First-principles data

Compound	Space group	Case	Theory	Remark	Result	measured
orthorhombic BiSbOS2	Cmc21, no. 36	-	r2SCAN	-	V/N 22.3 Å³ per atom	-
orthorhombic lanthanum gold selenide (LaAuSe2)	Pnnm, no. 58	-	MACE-MPA-0 (machine-learned potential)	-	bulk modulus 41 GPa	-
tetragonal Li5CoSeO2	P4/mmm, no. 123	-	PBEsol	-	Hill shear modulus 26.23 GPa; polycrystalline Young's modulus (Hill) 67.59 GPa; C11 90.76 GPa; C12 16.82 GPa; C13 38.53 GPa; C33 125.7 GPa	-
monoclinic lithium manganese oxide (LiMn3O6)	C2/m, no. 12	-	PBEsol	doubtful: two programs disagree under PBEsol	maximum local spin moment 3.582 μ_B	-
cubic potassium actinium chloride (KAcCl4)	Fd-3m, no. 227	-	revPBE0	doubtful: it includes the strain energy of another functional's geometry	total-energy difference E − E(ordered P4/mmm) 34.48 meV/atom	-
hexagonal hafnium gold zinc carbide (Hf4AuZnC2)	P-6m2, no. 187	-	r2SCAN	-	ΔHf -0.75 eV atom⁻¹	-
monoclinic thallium lead bromide (Tl2PbBr4)	C2/m, no. 12	under uniaxial strain of -3.6% in the [100] direction, other dimensions fixed	GLLB-SC	-	reciprocal of the direction-averaged inverse hole effective mass 0.525 mₑ	-
trigonal ordered Mg0.5Zn0.5O	P3m1, no. 156	-	PBEsol	doubtful	reciprocal of the direction-averaged inverse hole effective mass 0.742 mₑ	-
cubic palladium diphosphide	Pa-3, no. 205	same cell size and shape as NiP2	r2SCAN	-	bulk modulus 320 GPa	-
tetragonal Mg-Au-Ag compound MgAu5Ag2	I4/mmm, no. 139	-	r2SCAN	-	lattice constant a 4.074 Å; c 16.70 Å; mass density 14.68 g/cc; mean nearest-neighbour distance 2.881 Å; shortest Ag–X distance (X in the first shell) 2.881 Å; maximum distance from Ag to its first-shell neighbors 2.959 Å	-
orthorhombic Rh-Ir-Pt compound Rh2Ir3Pt3	C222, no. 21	-	PET-OMAD-S (machine-learned potential)	-	V/N 14.2 Å³ per atom	-
orthorhombic KAlSeTe	I212121, no. 24	-	HSE06	-	V/N 33.0 Å³ per atom	-
tetragonal Lu-Y-Mg compound LuYMg6	P4/mmm, no. 123	-	PET-OMAD-S (machine-learned potential)	-	C44 38.91 GPa; ν (Hill average) 0.318; polycrystalline P-wave velocity 4.262 km/s; transverse sound velocity vt of the polycrystalline aggregate 2.203 km/s; Debye temperature (elastic) 253.5 K	-
trigonal barium strontium lead oxide (Ba3SrPb2O6)	P-3m1, no. 164	-	DD-RSH-CAM+SOC	-	computed E_gap 4.05 eV	-
trigonal zinc gallium sulfide	P-3m1, no. 164	-	SOGGA11-X	-	computed min. direct gap 3.538 eV	-
VPt3	Pm-3m	+2% biaxial strain in the (001) plane	r2SCAN	-	density of states N(E) averaged over approximately EF ± 0.2 eV 0.924 states/eV per atom; DOS spin polarization near EF 55.99 %; maximum local spin moment 1.652 μ_B; strain energy per atom 11.33 meV/atom; avg. in-plane stress (+ = tension) 5.895 GPa	unstrained VPt3 (phase not stated): ordered moment 1 μB (for V, 1.7 K, atomically ordered)